| Formula | Space group | Case | Method | Remark | Result |
|---|---|---|---|---|---|
| hexagonal NiCuAl2 | P-6m2, #187 | - | PBE | - | volume per atom 13.2 Å^3/atom |
| BeZnTe2 | P3m1 | - | PBEsol | - | hole effective mass m_h* harmonically averaged over directions 0.300 m₀; shear modulus (VRH average) 29.70 GPa; Hill-averaged Young's modulus 75.36 GPa; elastic stiffness coefficient c11 94.79 GPa; elastic stiffness coefficient c12 35.75 GPa |
| antiperovskite Gd3AlC | - | +0.5% (001) biaxial strain | revPBE | - | density of states N(E) averaged over approximately E_F ± 0.2 eV 0.515 states/eV per atom; spin polarization around the Fermi energy -26.76 %; maximum atom-resolved spin moment 7.210 Bohr magnetons |
| orthorhombic ordered Sc0.75In0.25N | Cmmm, #65 | +2% axial strain in the [001] direction | GLLB-SC | - | m_e* 0.44 m₀ |
| In3Ag5O4 | Cm | - | rev-vdW-DF2 | - | density 6.809 g/cm^3; average nearest-neighbor distance 2.107 Å; unit-cell parameter a 6.518 Å; lattice parameter b 6.759 Å; unit-cell parameter c 10.54 Å; conventional unit cell angle β 95.42 deg |
| Nb6AlSb | Pm-3 | +1.5% uniaxial strain along [111] | LDA+SOC | - | density of states N(E) averaged over approximately E_F ± 0.2 eV 1.357 states/eV per atom |
| monoclinic PtPdTe4 | P2/m, #10 | - | LDA | doubtful: it includes the strain energy of another functional's geometry | formation energy from the elements -0.38 eV atom⁻¹ |
| orthorhombic AgIn2Sn2 | Fmm2, #42 | under an applied pressure of 1 GPa | PBEsol | - | calculated band gap 0.00 eV |